InGaAl2P4 in No. 156 (biaxially strained by +1.5% in the (0001) plane) was studied in GW (G0W0 from PBE), where its theoretical E_gap equals 1.7 eV.

LaAlO3 in No. 74 (biaxially strained by -3% in the (001) plane) was studied in HSE06@PBE, where its theoretical E_gap equals 5.3 eV. In the lab, unstrained LaAlO3 (perovskite) shows a band gap of 5.6 eV (d-state bandgap).